DFT results

1. 4H-SiC (space group P63mc), N interstitial defect (N_i), 4H polytype, neutral, 1 unpaired electron, 1e20 defects/cm³, averaged over directions: PBEsol (partly with r²SCAN force constants) + T-matrix and Boltzmann transport (remark: the same calculation in r2SCAN missed its lab check; leaves out scattering by the defect's spin or reorientation; from a small supercell, whose images affect the defect strongly) reduction of the lattice thermal conductivity at 300 K 54 %, added thermal resistivity at 300 K 2.7 m K/kW